First-principles data

compound; space group; case; theory; remark; M_tot per cell [μB]; max. atomic spin moment m_s [μB]
trirutile O6Ta2V; -; Se at the O position (site 2 of 2), site fraction 1/24; DFT (r2SCAN); not the ground state; 12; 2.288
wolframite-type NiO4W; -; Ga at the W position, site fraction 1/4; SOGGA; not the ground state; 5.002; 1.429
AlCrF6; P-31c; neutral Cr-site vacancy, simulation box of 48 atoms; DFT (r2SCAN); -; 12; 2.372
ZrTiGe4O12; C2; neutral Li interstitial, 36-atom cell; DFT (r2SCAN); -; 1; 0.685
tusionite (B2MnO6Sn); -; neutral antisite Sn on the Mn sublattice, simulation box of 40 atoms; r2SCAN+rVV10; -; 15; 4.434
CrF6MgRb; P312; K at the Rb position, with 16.7% potassium; r2SCAN+rVV10; -; 18; 2.552
C2CrO6Tl; R-3; neutral O-site vacancy, simulation box of 30 atoms; r2SCAN+rVV10; -; 9; 2.625
SnSi5N8; Pm; neutral N vacancy (site 4 of 8), 28-atom cell; PBEsol+D3; doubtful: the moment doesn't fit the electron count, so bands are partly filled on this k-mesh; 0.769; 0.149
BrCrSe; P3m1; neutral Cr-site vacancy, simulation box of 27 atoms; DFT (r2SCAN); doubtful; 21; 3.188
AlIn2N7Sc4; Imm2; neutral N-site vacancy (site 2 of 7), simulation box of 28 atoms; r2SCAN+D3(BJ); doubtful: the moment doesn't fit the electron count, so bands are partly filled on this k-mesh; 0.647; 0.083
Cd5Zn3Se6Te2; R3m; Cu substituting for Zn (site 1 of 3), 1 in 9; DFT (LDA); doubtful; 0.282; 0.047
F6Li2V; P4_2/mnm; Zn at the Li position, site fraction 1/8; r2SCAN+rVV10; -; 5; 1.148
Sr2CuB2O6; P21/c; neutral Cu-on-Sr antisite, 44-atom cell; mBEEF; doubtful; 3; 0.657
kusachiite (Bi2CuO4); -; Mo at the Bi position, site fraction 1/8; r2SCAN+rVV10; not the ground state; 1; 0.424
orthorhombic CdP2; -; Sc at the Cd position, site fraction 1/16; DFT-PBEsol; -; 1; 0.321
AlCuNiZr; F-43m; Fe at the Cu position, site fraction 1/8; HISS; doubtful; 5.401; 2.473